DFT results

trigonal NaIrS2 (P-3m1), (10-10)-oriented surface, slab thickness = 6.3 Å; r2SCAN; ionization energy: 5.07 eV
monoclinic ZrSnSSe3 (Pm), free-standing 2D crystal, 2L; rev-vdW-DF2 (remark: doubtful); ionization energy: 6.15 eV